Calculated properties

wurtzite AlN in P63mc, Ge on N's site, net spin 1 μB at charge +4 and 2 μB at charge +3; DD-r2SCAN (remark: one charge is never the lowest (negative U); an unsure charge correction); (+3/+4) level relative to the valence band maximum: 1.12 eV; (+3/+4) level's depth below the conduction band minimum: 5.53 eV
a-In–Ga–Zn–O with cation ratio In:Ga:Zn = 5:1:3, O atom (bonded to 3 In; 3.67 Å from the defect) at an O vacancy holding one H (charge +1; as H on metal; the missing O was bonded to 3 In and 1 Zn; nearest metals In at 2.0 Å, In at 2.2 Å, Zn at 2.2 Å, In at 2.7 Å and In at 3.5 Å); HSE06 on r2SCAN geometries (remark: such values missed their lab check; a learned potential made the glass); C_Q(¹⁷O): 6.46 MHz
SiMeCl3 adsorbed on bare NiSi(010), in the setting Pnma, whose b is the shortest axis, coverage 0.89 per nm², intact; r2SCAN+rVV10 (remark: the thin slab distorts; the surface is metastable, as it has a lower form; at best metastable, as a reacted form is lower in r2SCAN+rVV10); shortest bond from adsorbate Si to surface Si: 2.39 Å; min. d(Cl–Si), adsorbate Cl to surface Si: 2.35 Å; min. d(Cl–Ni), adsorbate Cl to surface Ni: 2.34 Å; largest Si-Cl bond length change upon adsorption: 0.367 Å; largest Si-C bond length change upon adsorption: 0.024 Å; largest C-H bond length change upon adsorption: -0.002 Å
butanal adsorbed on Si(100)-(2×1), with one Cl on each dimer atom, coverage 0.85 per nm², intact; r2SCAN+rVV10 (remark: at best metastable, as a reacted form is lower in r2SCAN+rVV10); shortest nonbonded O···Cl distance between adsorbate O and surface Cl: 3.12 Å
a-SiO2 (normal density, bond-switching model), one NH3 molecule, at one cell's lowest site, centred 2.28 Å from the nearest atom of the undisturbed glass, closest contact N to Si 2.03 Å, at rest; r2SCAN+rVV10 (remark: the glass is a bond-switching model); ω_harm of the guest (7th highest mode, fixed host): 730 cm-1; ω_harm of the guest (8th highest mode, fixed host): 720 cm-1; ω_harm of the guest (9th highest mode, fixed host): 350 cm-1; ω_harm of the guest (10th highest mode, fixed host): 240 cm-1; ω_harm of the guest (11th highest mode, fixed host): 210 cm-1; ω_harm of the guest (12th highest mode, fixed host): 190 cm-1
an isolated pair of neutral He and Mn atoms, lowest electronic state found, the interaction energy over the bare nuclei's repulsion; scalar-relativistic r2SCAN (remark: not checked against measurements); φ(r = 0.25 Å): 0.260; φ(r = 0.3 Å): 0.206; φ(r = 0.35 Å): 0.163; φ(r = 0.4 Å): 0.131; φ(r = 0.45 Å): 0.106; φ(r = 0.5 Å): 0.0870
hydroxylated monoclinic ZrO2(-111) with 4.5 bridging OH nm⁻², reaction [C2H5O]* + Hf(NMe2)4 → NMe2* + [C2H5O]Hf(NMe2)3 (Hf(NMe2)4 = tetrakis(dimethylamido)hafnium) at a full inhibitor layer of ethanol (bound by EtOH + OH* → C2H5O* + H2O; 4.5 per nm²), 1.33 nm² cell; ωB97M-V//r2SCAN+rVV10 (remark: not checked against measurements; from a constrained structure, not a true saddle); apparent barrier (transition state vs. separated reactants): 0.38 eV; activation barrier relative to the adsorbed state: 1.13 eV
the gas-phase reaction AlMe → Al + Me; a collision-limit estimate on PBE0-D3(BJ) (remark: not checked against measurements); upper-bound log10 k(p→∞) at 200 °C, with k in s⁻¹: -15.8; upper-bound log10 k(p→∞) at 300 °C, with k in s⁻¹: -10.2; upper-bound log10 k(p→∞) at 400 °C, with k in s⁻¹: -6.3
clean Mo(110) single-crystal surface, ordered monolayer of the carboxylic acid C11H5F17O2 (R-COOH → RCOO* + ½ H2, R = 1H,1H,2H,2H-perfluorodecyl), 2.38 molecules per nm², 1 per cell; r2SCAN+rVV10 on rev-vdW-DF2 geometries (remark: not checked against measurements); surface work function prior to functionalisation: 4.76 eV
beta-silicon nitride, interstitial iron atom, net spin 2 μB at charge 0 and 3 μB at charge -1, in a metastable form at charge -1; HISS (remark: such values missed their lab check); E_rel (q = 0, from the q = -1 geometry): 1.80 eV; Huang–Rhys S of the final charge state 0 after a vertical transition at the geometry of charge state -1: 34; effective phonon energy ħΩ in charge state 0, along the 0/-1 configuration coordinate: 49 meV; E_rel (q = -1, from the q = 0 geometry): 1.35 eV; Huang–Rhys S of the final charge state -1 after a vertical transition at the geometry of charge state 0: 26; effective phonon energy ħΩ in charge state -1, along the 0/-1 configuration coordinate: 46 meV
O-deficient, Y-doped monoclinic ZrO2 (P21/c), 6.25% of cation sites holding Y and 1.56% of O sites empty for charge neutrality, clamped to the polar phase's (111) plane at +3% biaxial strain, in its own lowest orientation, one quasi-random Zr30Y2O63 cell; LDA (remark: not checked against measurements); mean static relative permittivity at constant strain: 20.5; clamped static out-of-plane κ for a long axis about 55° and a 2-fold axis about 55° to the film normal, the normal lying in the obtuse angle: 20.4; ε∞ (mean): 5.32; smallest eigenvalue of the static εr tensor at zero strain change: 17.3; intermediate principal low-frequency dielectric constant at constant strain, ionic plus electronic: 21.6; largest eigenvalue of the static dielectric tensor at fixed strain: 22.6
4H polytype of SiC (P6₃mc) with gallium substituted for 6.25% of its carbon atoms (3.0×10²¹ dopants per cm³), periodic array of neutral dopants, site beside 4 Si (hexagonal), at the undoped r2SCAN lattice, site symmetry 3m, no spin-orbit coupling; LAK on r2SCAN geometries (remark: not checked against measurements; another form is close in energy, and other methods may prefer it; the valence band edge is ill-defined); calculated mean energy of the lowest minority-spin impurity band in the gap (above the valence band edge): 0.17 eV; calculated bottom of the lowest minority-spin impurity band in the gap (above the valence band edge): -0.55 eV; calculated top of the lowest minority-spin impurity band in the gap (above the valence band edge): 0.81 eV; filling of the lowest minority-spin impurity-derived band between the VBM and CBM: 100 %; share on Ga of the lowest minority-spin impurity band in the gap: 29 %; contribution of the neighbors of Ga to the lowest minority-spin impurity band in the gap: 31 %